compound & space group & system & method & result \\
\hline
rhodium arsenide (Rh$_{2}$As) & Fm$\bar{3}$m & (1 1 1) slab & r2SCAN & surface energy γ 1.56 J/m² \\
NbMnLaCaO$_{6}$ & P2$_{1}$ & - & r²SCAN+U & total magnetic moment per atom 0.00 Bohr magnetons per atom \\